(111) L12 Pt3Cd surface, slab thickness = 9.2 Å
functional: GGA-PBEsol
work function: 5.11 eV

(010) Al2B3P5 surface (Cm, monoclinic), slab thickness = 6.8 Å
functional: HSE06@PBE
theoretical band gap: 1.49 eV

MoWS4 (P-6m2), neutral W-on-Mo antisite, 24-atom cell, from the pure elements
functional: SevenNet-l3i5 (machine-learned potential)
remark: doubtful: it includes the strain energy of another functional's geometry
formation energy: 0.11 eV

(001) alpha-cristobalite SiO2 surface (P41212, tetragonal), slab thickness = 10.3 Å
functional: GGA-PBE
electron affinity: 4.01 eV
experimental value: SiO2 (amorphous): electron affinity = 0.9 eV (298 K)

(010) ordered Ta0.5Nb0.5As0.5P0.5 surface (Imm2, orthorhombic), slab thickness = 3.4 Å
functional: GGA-PBE
remark: doubtful: the gap is so narrow that the bands may be crossed or inverted
theoretical smallest direct gap: 0.027 eV

NaCuSe (P4/nmm), (100) surface, 10.1 Å film
functional: PBE+D4
ionization energy: 3.52 eV

ordered MgS0.75Te0.25 (Pm, monoclinic), Sb_Te defect (site 2 of 2), 1 in every 4 substituted
functional: r2SCAN meta-GGA
theoretical widest gap near the Fermi level: 1.525 eV
theoretical gap between filled and empty levels: 0.000 eV

Al4C2Si (R-3m), (11-20) surface, 8.9 Å film
functional: r2SCAN meta-GGA
remark: doubtful: it includes the strain energy of another functional's geometry
surface energy: 1.21 J/m²